HSE06 on r2SCAN geometries gives an O atom (bonded to 3 In and 1 Zn; 3.21 Å from the defect) at interstitial H (charge -1; as a hydroxyl; nearest metals Ga at 2.4 Å, Zn at 2.5 Å, Zn at 2.6 Å, In at 2.7 Å and In at 2.8 Å) in amorphous phase of InGaZnO4 (3 K/ps quench) (remark: such values missed their lab check; a learned potential made the glass; metals trap two of the electrons, and in HSE06 such forms are almost never as stable as charge +1; includes a lasting rearrangement of the glass) a quadrupole coupling C_Q of ¹⁷O of 1.80 MHz.
LAK on r2SCAN geometries predicts that an O atom (bonded to 1 In and 2 Ga; to 1 In and 3 Ga without the defect; 3.90 Å from the defect) at an O vacancy (charge +2; the missing O was bonded to 1 In and 2 Ga; nearest metals In at 1.8 Å, Ga at 1.9 Å, Ga at 2.2 Å, Ga at 3.5 Å and Zn at 3.7 Å) in a-In–Ga–Zn–O with cation ratio In:Ga:Zn = 1:2:1 (remark: such values missed their lab check; a learned potential made the glass; includes a lasting rearrangement of the glass) has a quadrupole coupling C_Q of ¹⁷O of 5.28 MHz.
r2SCAN meta-GGA gives an O atom (bonded to 2 In and 1 Ga at 1.84 to 2.17 Å) in amorphous In-Ga mixed oxide with a molar In-to-Ga ratio of 3:1 (defect-free, melt-quenched sample 1) (remark: such values missed their lab check; a learned potential made the glass) a quadrupole coupling C_Q of ¹⁷O of 5.01 MHz and a field-gradient asymmetry η of 0.54.
HSE06 on r2SCAN geometries predicts that an O atom (bonded to 4 In at 2.18 to 2.32 Å) in a-In–Ga–Zn–O with cation ratio In:Ga:Zn = 3:1:2 (defect-free, melt-quenched sample 2) (remark: such values missed their lab check; a learned potential made the glass) has a quadrupole coupling C_Q of ¹⁷O of -2.50 MHz.
HSE06 on r2SCAN geometries gives an O atom (bonded to 3 Ga; 1.68 Å from the defect) at an O vacancy (charge +2; the missing O was bonded to 3 Ga; nearest metals Ga at 2.0 Å, Ga at 2.1 Å, Ga at 2.7 Å, Ga at 3.0 Å and Ga at 3.0 Å) in amorphous Ga2O3 (remark: such values missed their lab check; a learned potential made the glass; the sign means little, as η is near 1) a quadrupole coupling C_Q of ¹⁷O of -5.05 MHz.
r2SCAN with semicore states gives an O atom (bonded to 1 In and 2 Ga at 1.84 to 2.12 Å) in amorphous In-Ga mixed oxide with a molar In-to-Ga ratio of 1:5 (defect-free, melt-quenched sample 1) (remark: such values missed their lab check; a learned potential made the glass) a quadrupole coupling C_Q of ¹⁷O of 6.85 MHz.
HSE06 on r2SCAN geometries predicts that an O atom (bonded to 2 In and 1 Ga; 3.15 Å from the defect) at interstitial H (charge -1; as H on metal; nearest metals Ga at 1.6 Å, Zn at 2.4 Å, In at 2.7 Å, In at 3.3 Å and In at 3.3 Å) in a-In–Ga–Zn–O with cation ratio In:Ga:Zn = 2:1:1 (remark: such values missed their lab check; a learned potential made the glass; usually not the lowest form at this charge) has a quadrupole coupling C_Q of ¹⁷O of 5.50 MHz.
LAK on r2SCAN geometries gives an O atom (neighbours In at 2.09 Å (which has 4 O), In at 2.12 Å (5 O), In at 2.20 Å (7 O), In at 2.54 Å (5 O); 2.68 Å from the defect) at interstitial H (charge -1; as H on metal; nearest metals In at 1.9 Å, In at 1.9 Å, In at 2.7 Å, In at 2.7 Å and In at 3.4 Å) in glassy In2O3 (remark: such values missed their lab check; a learned potential made the glass; usually not the lowest form at this charge; includes a lasting rearrangement of the glass) a quadrupole coupling C_Q of ¹⁷O of 1.93 MHz and a field-gradient asymmetry η of 0.42.
HSE06 on r2SCAN geometries gives an O atom (of a hydroxyl; neighbours In at 2.15 Å (which has 5 O), In at 2.17 Å (6 O), In at 2.35 Å (5 O); H at 0.986 Å; 0.99 Å from the defect) at interstitial H (charge -1; as a hydroxyl; nearest metals In at 2.4 Å, In at 2.5 Å, In at 2.6 Å, In at 2.7 Å and In at 2.9 Å) in a-In–Ga–Zn–O with cation ratio In:Ga:Zn = 10:1:1 (remark: such values missed their lab check; a learned potential made the glass; the structure isn't a minimum in HSE06; it may ionize in a larger cell; metals trap two of the electrons, and in HSE06 such forms are almost never as stable as charge +1; includes a lasting rearrangement of the glass) a quadrupole coupling C_Q of ¹⁷O of -5.21 MHz and a field-gradient asymmetry η of 0.35.
r2SCAN meta-GGA predicts that an O atom (bonded to 3 Ga and 1 Zn at 1.96 to 2.15 Å) in amorphous Ga-Zn oxide (Ga:Zn = 5:1) (defect-free, quenched sample 1) (remark: such values missed their lab check; a learned potential made the glass) has a quadrupole coupling C_Q of ¹⁷O of 2.40 MHz and a field-gradient asymmetry η of 0.72.
LAK on r2SCAN geometries gives an O atom (bonded to 1 Ga and 2 Zn; 3.20 Å from the defect) at an O vacancy (charge +2; the missing O was bonded to 2 In and 2 Zn; nearest metals Zn at 2.4 Å, In at 2.4 Å, In at 2.4 Å, Zn at 2.9 Å and Zn at 3.4 Å) in a-In–Ga–Zn–O with cation ratio In:Ga:Zn = 1:1:4 (remark: such values missed their lab check; a learned potential made the glass; the sign means little, as η is near 1) a quadrupole coupling C_Q of ¹⁷O of -2.88 MHz.
LAK on r2SCAN geometries predicts that an O atom (bonded to 4 Zn; 3.73 Å from the defect) at interstitial H (charge -1; as a hydroxyl; nearest metals Zn at 2.3 Å, Zn at 2.5 Å, Zn at 2.6 Å, In at 2.7 Å and Zn at 3.0 Å) in amorphous In-Zn mixed oxide with a molar In-to-Zn ratio of 1:3 (remark: such values missed their lab check; a learned potential made the glass; it may ionize in a larger cell; metals trap two of the electrons, and in HSE06 such forms are almost never as stable as charge +1) has a quadrupole coupling C_Q of ¹⁷O of -1.65 MHz.